When the (100) face of Hf2TiN3 [C2/m] (13.2 Å thick film) is calculated with PET-OMAD-S (machine-learned potential), the surface energy is 1.57 J m-2.
We ran GGA-PBE on the (11-20) face of Zn2STe [P3m1] (6.1 Å thick film) and found that its conduction band minimum below the vacuum level is 3.37 eV.
We ran PBE+D3(BJ) on F substituting for O in Si2N2O [Cmc21] (1 in 6) and found that its calculated largest gap near E_F is 4.040 eV and its calculated ε(lowest unoccupied) − ε(highest occupied) is 0.000 eV.
We ran GGA-PBEsol on the (100) face of Co2Pd [Immm] (6.5 Å thick film) and found that its surface energy is 2.32 J m-2.
When the (110) surface of IrCuAl2 [Cmme] (6.5 Å film) is calculated with PET-OMat-S (machine-learned potential), the surface energy is 1.55 J m-2.
When the (010) surface of FeB-type TiSi [Pnma] (5.4 Å film) is calculated with GGA-PBE (remark: doubtful: it includes the strain energy of another functional's geometry), the surface energy is 1.92 J m-2.
When a sheet of MgAl2H8 [P-3m1] (1 layer) is calculated with DFT-LDA, the ionization energy is 7.84 eV.
When the (010) face of LiAgCo2O4 [C2/m] (4.3 Å thick film) is calculated with GGA-PBEsol, the mean nearest-neighbor separation is 1.875 Å, the slab thickness between the outermost nuclei is 3.301 Å and the shortest interatomic distance is 1.799 Å.
We ran DFT-LDA on the point defect V_N (q = 0) (next to 2 Al and 4 Sc) in Sc4AlN5 [C2/m] (30 atoms per supercell) and found that its calculated largest gap near E_F is 0.554 eV and its calculated ε(lowest unoccupied) − ε(highest occupied) is 0.000 eV.
We ran PBEsol+D3(BJ) on the (0001) face of InCu3O2 [R-3m] (13.0 Å thick film) (remark: doubtful: it includes the strain energy of another functional's geometry) and found that its surface energy is 0.40 J m-2.
We ran MACE-MPA-0 (machine-learned potential) on the point defect Sn_i (q = 0) in SnSiGe2 [P-4m2] (32-atom cell, μ_i = μ_i(pure element)) and found that its formation enthalpy is 2.47 eV.
We ran DFT-LDA on the (100) surface of rutile VO2 [P42/mnm] (13.6 Å film) and found that its surface energy is 1.00 J m-2.
We ran DFT-LDA on a thin (010)-oriented layer of ditantalum pentoxide (thickness ~13 Å, Se replacing the outermost O atoms) and found that its WF is 4.63 eV.
When the (100) face of stishovite (silicon(IV) oxide) [P4_2/mnm] (10.5 Å thick film) is calculated with WC, the conduction band minimum below the vacuum level is 3.84 eV. When SiO2 (amorphous) is measured, the electron affinity is 0.9 eV (298 K).
When Li2ZrSiO5 [P4/nmm] is calculated with rigid-ion Morse (force field), the shear modulus (VRH average) is 95.37 GPa, the VRH-averaged elastic modulus E is 242.3 GPa, the single-crystal elastic constant C11 is 373.2 GPa, the single-crystal elastic constant C12 is 68.53 GPa, the single-crystal elastic constant C13 is 90.43 GPa and the single-crystal elastic constant C33 is 336.8 GPa.
When the (11-20) face of zinc silicon nitride [R3m] (9.2 Å thick film) is calculated with GGA-PBEsol, the surface energy is 1.19 J m-2.